Calculated properties

r²SCAN predicts that Y₄NiIr₃ [Pmmm, orthorhombic] has a worst-axis resistivity scaling figure of merit ρ_0 × λ of 20.4 ×10⁻¹⁶ Ω m². r²SCAN gives HfPtSi2 [Cmcm] a worst-axis resistivity scaling figure of merit ρ_0 × λ of 49.4 ×10⁻¹⁶ Ω m². r²SCAN+rVV10 predicts that SrPdSb2 [Cmcm] has a worst-axis resistivity scaling figure of merit ρ_0 × λ of 46.3 ×10⁻¹⁶ Ω m². r²SCAN predicts that NiRh3B2 [C2/m] has a worst-axis resistivity scaling figure of merit ρ_0 × λ of 12.2 ×10⁻¹⁶ Ω m². r²SCAN gives Pt₅Ga₃ [Pbam, orthorhombic] a worst-axis resistivity scaling figure of merit ρ_0 × λ of 24.6 ×10⁻¹⁶ Ω m². r²SCAN predicts that Pt₅Cu₇ [C222, orthorhombic] has a worst-axis resistivity scaling figure of merit ρ_0 × λ of 22.8 ×10⁻¹⁶ Ω m². r²SCAN predicts that Mg2Ni2Ga [Immm] has a worst-axis resistivity scaling figure of merit ρ_0 × λ of 15.6 ×10⁻¹⁶ Ω m². r²SCAN predicts that Li₂RhGe₂ [R-3m, rhombohedral] has a worst-axis resistivity scaling figure of merit ρ_0 × λ of 14.9 ×10⁻¹⁶ Ω m². r²SCAN gives BaAu12Ga6 [R-3m] a worst-axis resistivity scaling figure of merit ρ_0 × λ of 18.0 ×10⁻¹⁶ Ω m². r²SCAN gives MoPd₄Au [Pmmm, orthorhombic] a worst-axis resistivity scaling figure of merit ρ_0 × λ of 18.4 ×10⁻¹⁶ Ω m². r²SCAN predicts that Sc₂GeP [R-3m, rhombohedral] has a worst-axis resistivity scaling figure of merit ρ_0 × λ of 56.6 ×10⁻¹⁶ Ω m². r²SCAN predicts that Ag₂ZnIn [P4mm, tetragonal] has a worst-axis resistivity scaling figure of merit ρ_0 × λ of 11.5 ×10⁻¹⁶ Ω m². r²SCAN gives La₃Mg₇Zn₄ [C2/m, monoclinic] a worst-axis resistivity scaling figure of merit ρ_0 × λ of 37.7 ×10⁻¹⁶ Ω m² and a spin polarization P of the electric current of 7 %. r²SCAN gives Sc3Zr [Pmm2] a worst-axis resistivity scaling figure of merit ρ_0 × λ of 45.1 ×10⁻¹⁶ Ω m². r²SCAN predicts that Sc3Cu8 [C2/m] has a worst-axis resistivity scaling figure of merit ρ_0 × λ of 27.7 ×10⁻¹⁶ Ω m². r²SCAN predicts that LaZnSn [P-6m2, hexagonal] has a worst-axis resistivity scaling figure of merit ρ_0 × λ of 98.2 ×10⁻¹⁶ Ω m².